DFT results

Compound	Symmetry	Theory	Remark	Heat of formation [eV/atom]
TaNb3Pt5	Imm2	vdW-DF-cx	doubtful: it includes the strain energy of another functional's geometry	-0.51